DFT results

r2SCAN+D4 gives NbS₈TaW₂ in Pmm2, orthorhombic an enthalpy of formation of -1.1 eV per atom.

DFT-r2SCAN predicts that Be2CON2 in Pmn21 has an enthalpy of formation of -1.4 eV per atom.

DFT-r2SCAN predicts that Ag₂AlBO₄ in P3̄, trigonal has an enthalpy of formation of -1.9 eV per atom.

DFT-r2SCAN gives INSi in Pca2₁, orthorhombic an enthalpy of formation of -0.8 eV per atom.

r2SCAN+rVV10 gives O₆Sn₂Zr in P2₁/c, monoclinic an enthalpy of formation of -2.5 eV per atom.

r2SCAN+rVV10 gives AgInTe₄Zr in Pm, monoclinic an enthalpy of formation of -0.6 eV per atom.

r2SCAN+rVV10 predicts that Ag2ZnPtS4 in P1 has an enthalpy of formation of -0.4 eV per atom.

r2SCAN+rVV10 predicts that 1T-vanadium diselenide in P3̄m1, trigonal has an enthalpy of formation of -0.8 eV per atom.

DFT-r2SCAN predicts that CaMg₂P₂ in P3̄m1, trigonal has an enthalpy of formation of -1.1 eV per atom.

r2SCAN+U gives trivanadium pentoxide in P1̄, triclinic an enthalpy of formation of -2.5 eV per atom. In experiments on V3O5 (P2/c), the formation enthalpy is -1946 kJ/mol (298 K).

r2SCAN+rVV10 gives B₂O₅Si in Ama2, orthorhombic an enthalpy of formation of -2.7 eV per atom.

DFT-r2SCAN predicts that Cu₂VZn in P4/mmm, tetragonal has an enthalpy of formation of 0.0 eV per atom.

r2SCAN+rVV10 predicts that HfN₅PZn₃ in Cmc2₁, orthorhombic has an enthalpy of formation of -0.8 eV per atom.

DFT-r2SCAN predicts that Cr₃Sn₅Y₂ in Cmcm, orthorhombic has an enthalpy of formation of -0.4 eV per atom.

DFT-r2SCAN gives BBeH₅ in I2₁2₁2₁, orthorhombic an enthalpy of formation of -0.1 eV per atom.

DFT-r2SCAN predicts that Mg3ScN3 in I4132 has an enthalpy of formation of -1.1 eV per atom.

r2SCAN+rVV10 predicts that Ti2CO2 in Cm has an enthalpy of formation of -2.3 eV per atom.

DFT-r2SCAN gives beryllia in I4₁md, tetragonal an enthalpy of formation of -2.6 eV per atom. As measured, BeO (hexagonal, P63mc) has a formation enthalpy of -610.9 kJ/mol (293 K).

DFT-r2SCAN gives ordered Ba₀.₄Ca₀.₆O in R3̄m, rhombohedral an enthalpy of formation of -2.9 eV per atom.

r2SCAN+rVV10 predicts that Bi₂SiTe₅ in C2/m, monoclinic has an enthalpy of formation of -0.2 eV per atom.

DFT-r2SCAN predicts that BeNiSi in Cmce, orthorhombic has an enthalpy of formation of -0.3 eV per atom.

DFT-r2SCAN predicts that Co₃Ga in P4/mmm, tetragonal has an enthalpy of formation of -0.1 eV per atom.

DFT-r2SCAN gives MnMoN in Pmn2₁, orthorhombic an enthalpy of formation of -0.4 eV per atom.

DFT-r2SCAN gives CuIn₅Sr in Cmcm, orthorhombic (without spin polarization) an enthalpy of formation of -0.3 eV per atom.

r2SCAN+rVV10 predicts that GaNO₆Zn₂ in Pbca, orthorhombic has an enthalpy of formation of -1.3 eV per atom.

r2SCAN+rVV10 gives CuGaGeP₃ in C2, monoclinic an enthalpy of formation of -0.2 eV per atom.

DFT-r2SCAN predicts that Nb₂NdO₆Rb in P1, triclinic (without spin polarization) has an enthalpy of formation of -2.9 eV per atom.

r2SCAN+rVV10 gives PtTe₃V₂ in Cm, monoclinic an enthalpy of formation of -0.5 eV per atom.

DFT-r2SCAN predicts that Ca₃IrO₅ in Amm2, orthorhombic has an enthalpy of formation of -2.4 eV per atom.

DFT-r2SCAN gives Zn4HfN4 in I213 an enthalpy of formation of -0.5 eV per atom.

DFT-r2SCAN predicts that AgGaO₅Si in P1, triclinic has an enthalpy of formation of -1.8 eV per atom.

DFT-r2SCAN gives FeSi₂W in P4/nmm, tetragonal an enthalpy of formation of -0.1 eV per atom.